Computed values

Experimentally, CdSiO3 (phase not stated) has a formation enthalpy of -1189 kJ/mol (298 K).
Task: estimate the MACE-MPA-0 (machine-learned potential) result for CdSiO₃ (R-3).
Answer: energy of formation -2.1 eV/atom

Q: What does GGA-PBEsol give for spinel MgGa₂O₄?
A: The energy of formation is -2.2 eV/atom.